Computed values

formula	space group	case	method	remark	ΔE$_{sub}$ [eV]
tetragonal YC2	I4/mmm	F substituting for C, 1 in 16	PET-MAD-S 1.6 (machine-learned potential)	-	-2.45
CaC2-III	C2/m	Ge substituting for C (4-fold site), 1 in 48	r2SCAN+SOC	doubtful: it includes the strain energy of another functional's geometry	2.61
MgY2HfO6	P21/c	P substituting for O (site 3 of 3), 1 in 24	GGA-PBEsol	doubtful: two programs disagree under PBEsol	7.81
TaOCl$_2$Br	C2/m	Te$_\text{Cl}$ (2-fold site), 1 in 12	rVV10	-	2.92
α-Ti	P6$_3$/mmc	Zn$_\text{Ti}$, 1 in 36	r2SCAN+rVV10	-	-0.33
4Hb-TaS$_2$	P6$_3$/mmc	Li$_\text{Ta}$ (site 2 of 2), 1 in 12	optB88-vdW	doubtful: it includes the strain energy of another functional's geometry	2.32
PtSbSe	P3m1	As substituting for Sb, 1 in 9	GGA-PBEsol	-	0.22
MgTl$_2$SnTe$_4$	I$\bar{4}$2m	Ga$_\text{Sn}$, 1 in 4	GGA-PBEsol	-	0.06
Ag$_2$HgSnSe$_2$Te$_2$	Fmm2	Cd$_\text{Hg}$, 1 in 4	GGA-PBEsol	-	-0.55
Sn$_3$Br$_2$I$_4$	P$\bar{3}$m1	Ag$_\text{Sn}$ (next to 3 Br and 3 I), 1 in 12	TM	doubtful: it includes the strain energy of another functional's geometry	1.62
Ga$_5$AlNP$_5$	Pm	Zn$_\text{Ga}$ (site 4 of 5), 1 in 10	AM05	doubtful: it includes the strain energy of another functional's geometry	1.19
MgLa$_2$Si$_2$	P4/mbm	Ce$_\text{La}$, 1 in 12	r²SCAN	doubtful: it includes the strain energy of another functional's geometry	0.28